r²SCAN run on LiBF4 (lithium fluoroborate) [P3121] finished: crystal density = 2.13 g cm⁻³, cohesive energy = 5.05 eV/atom [experiment: density 1.967 g/cm³]
r2SCAN+U run on iron titanium osmium oxide (FeTiOsO6) [P312] finished: crystal density = 6.85 g cm⁻³
r2SCAN+rVV10 run on strontium palladium fluoride (SrPdF4) [I4/mcm] finished: crystal density = 5.03 g cm⁻³, decomposition energy (negative if stable) = -3 meV per atom, cohesive energy = 4.51 eV/atom [experiment: density 4.97 g/cm³ (KBrF4 type, pycnometry)]
r²SCAN run on rubidium sodium aluminum hydride (RbNaAl2H4) [P21/m] finished: crystal density = 1.85 g cm⁻³, decomposition energy (negative if stable) = 83 meV per atom, cohesive energy = 2.47 eV/atom
r2SCAN+U run on barium manganese palladium oxide (Ba8Mn13Pd3O40) [P2/m] finished: crystal density = 5.53 g cm⁻³, decomposition energy (negative if stable) = 23 meV per atom
PBE run on cesium thallium gallium fluoride (Cs2TlGaF6) [Fm-3m] finished: crystal density = 5.33 g cm⁻³, decomposition energy (negative if stable) = -28 meV per atom, cohesive energy = 3.89 eV/atom
r²SCAN run on gold uranium oxide (AuUO4) [P21/c] finished: crystal density = 9.58 g cm⁻³, cohesive energy = 5.45 eV/atom
r²SCAN run on antiperovskite Fe3RhN finished: crystal density = 8.36 g cm⁻³, decomposition energy (negative if stable) = 38 meV per atom, cohesive energy = 4.98 eV/atom, N(E_F) = 0.61 per eV per atom